Simulation summary

Within PET-MAD-S 1.6 (machine-learned potential), a (110)-oriented surface of CaLa4Ag5 in P4/mmm (10.5 Å thick) is found to have a surface formation energy of 0.74 J m-2.